Computed values

compound  symmetry  system  method  remark  result
Cu(110) (clean surface)  -  ordered monolayer of the phosphonic acid C10H6F17O3P (R-PO(OH)2 → RPO3H* + ½ H2, R = 1H,1H,2H,2H-perfluorodecyl), 3.19 molecules per nm², 2 per cell  rev-vdW-DF2  this kind of calculation missed its lab check; such tilts were far too large  tail tilt ⟨θ⟩ from the surface normal 40.5 deg
diamond cubic Si  Fd3̄m  pair made of substitutional Zn and an interstitial F atom, net spin 1 μB at charge 0 and 0 μB at charge -1  r2SCAN  -  mass-weighted structural difference ΔQ = (Σ m_i ΔR_i²)^½ between charge states 0 and -1 1.38 amu^½ Å; maximum atomic displacement between charge states 0 and -1 0.12 Å
NiSi₂ (nickel silicide)  -  open [112̄] step on the (111) surface, fluorite structure, unreconstructed, terrace ending in a whole Si-Ni-Si layer, one layer high, from the vicinal (597) surface with terraces 13.3 Å wide, lowest-energy edge termination in PBEsol at midway chemical potentials, whose least coordinated atom is Si with 5 neighbours, stoichiometric  LDA on rescaled PBEsol geometries  such dipoles came out smaller than the few measured ones  dipole moment per step-edge period μ_step (positive for a work function decrease) -0.514 D
KTaO₃ perovskite  -  (110) film at -2% biaxial strain, space group Cmmm, pseudocubic axes a ≤ b  LDA  not checked against measurements  a-axis lattice constant 3.946 Å; b lattice parameter 3.946 Å; cell length c 3.878 Å; volume per f.u. 60.36 Å³; mean metal–anion–metal bridging angle between octahedra 180.0 deg; greatest deviation of any interaxial angle from 90° 2.0 deg
isolated Pt adatom on Au(111) under 3% biaxial compressive strain  -  -  PBEsol  not checked against measurements  adatom migration barrier for hopping in the most favourable direction 0.087 eV
wurtzite AlN  P6₃mc  pair made of Hf on the Al site and an Al vacancy defect, charge +1, spin 3/2, about Cs symmetry, nucleus: N with 2 Al at 1.84 Å and 1 Hf at 1.96 Å, 3.27 Å from the atom with the most spin  HSE06  the ground state is unsure  net p-electron spin within the atom's projector augmented-wave sphere 0.105 electrons
ferroelectric orthorhombic HfO₂  -  pair made of F on the O site and Zr on the Hf site, charge 0, spin 1/2, on the O site with 3 Hf at a mean 2.10 Å, about C1 symmetry, nucleus: Hf with 7 O at 2.04 to 2.26 Å, 3.48 Å from the atom with the most spin  HSE06  hardly checked against measurements for such a metal; the electron may be partly the host's own; the isotropic part lacks core polarization  ¹⁷⁷Hf HFC principal value A_ii (lowest in magnitude) 7.59 MHz; intermediate-magnitude principal value of the ¹⁷⁷Hf hyperfine tensor 8.28 MHz; ¹⁷⁷Hf principal hyperfine coupling constant (largest in magnitude) 8.35 MHz
amorphous In-Ga-Zn oxide (In:Ga:Zn = 10:1:1)  -  In atom (bonded to 6 O at 2.06 to 2.61 Å), defect-free, quenched sample 5  LAK on r2SCAN geometries  such values missed their lab check, which had only other elements; a learned potential made the glass  ¹¹⁵In NQCC (C_Q) 250 MHz
gas-phase abstraction from Al(CH₃)₃ by atomic oxygen to form Al(CH₂)(CH₃)₂ and OH  -  -  ωB97M-V//ωB97X-D3(BJ)  -  Eckart tunneling coefficient of the highest-lying transition state at 100 °C 1; Eckart tunneling coefficient of the highest-lying transition state at 200 °C 1; Eckart tunneling coefficient of the highest-lying transition state at 300 °C 1; Eckart tunneling coefficient of the highest-lying transition state at 400 °C 1
4H-SiC  -  pair made of Sc on the Si site and the C self-interstitial, 4H polytype, charge -2, spin 1/2, on the quasi-cubic site of Si, about Cs symmetry, nucleus: Sc with 5 C at 2.09 to 2.17 Å, part of the defect, 2.09 Å from the atom with the most spin  DD-PBE0 on HSE06 geometries  -  Voronoi spin population of the atom 0.128 electrons
a free-standing (10-10) film of 8 cation layers cut from hexagonal (P-3m1) La2O3  -  indexed on a 3.9 × 3.9 × 6.1 Å cell, bare  one-shot HSE06 on r2SCAN+rVV10 orbitals and geometries  this method missed its lab check; the k-mesh can miss a band edge  ionization energy from the bulk VBM at the surface with the higher vacuum level 6.39 eV; IP (bulk VBM, lower-vacuum-level side) 6.36 eV
the reaction NiCp2* → Ni(cyclo[CCHCHCHCH])(Cp)* + H* on Ni/Si-terminated NiSi(111) precovered with 2.6 N(CH3)2 per nm²  -  1.54 nm² cell  optB88-vdW//rev-vdW-DF2  the same calculation in rev-vdW-DF2 missed its lab check on clean surfaces' barriers; any barrier to entering the layer is left out  apparent activation barrier, referenced to the gas-phase reactant -0.56 eV
aqueous-phase deprotonation [Sn(NH₂OH)(H₂O)₄]²⁺ → [Sn(NH₂OH)(OH)(H₂O)₂]⁺ + H⁺ + H₂O  -  ligand, in any protonation state: hydroxylamine  ωB97M-V/C-PCM//B3LYP-D4 with no outer waters and a literature proton hydration energy  the same calculation in ωB97M-V/SMD missed its lab check  pKa (25 °C) -4.5
cubic diamond (C)  -  pair made of substitutional As and the C self-interstitial, charge 0, spin 1/2, about Cs symmetry, nucleus: C with 4 C at 1.45 to 1.59 Å, 2.27 Å from the atom with the most spin, mean of 2 alike  HSE06  its atoms moved far from the named sites  smallest-magnitude principal value of the ¹³C hyperfine tensor 26.8 MHz; intermediate-magnitude principal value of the ¹³C hyperfine tensor 27.5 MHz; principal ¹³C hyperfine coupling constant of largest magnitude 37.6 MHz; core spin-polarisation contribution to the ¹³C Fermi contact term -2.68 MHz
gaseous WF4(OH)  -  name: tetrafluoro(hydroxo)tungsten  binary-encounter-Bethe (BEB) theory on G0W0 levels//ωB97X-D3(BJ)  not checked against measurements  total EI cross section (70 eV) 10.2 Å²; total EI cross section (100 eV) 10.8 Å²; total EI cross section (200 eV) 9.86 Å²; total EI cross section (500 eV) 6.47 Å²; total EI cross section (1000 eV) 4.11 Å²
amorphous In2O3  -  O atom (bonded to 4 In at 2.15 to 2.34 Å), defect-free, quenched sample 6  r2SCAN with semicore states  such values missed their lab check; a learned potential made the glass  nuclear quadrupole coupling constant C_Q of ¹⁷O 3.49 MHz